Computed values

Q: What does HSE03 give for ScGaAlN3 (P3m1, no. 156)?
A: The calculated band gap Eg is 3.52 eV.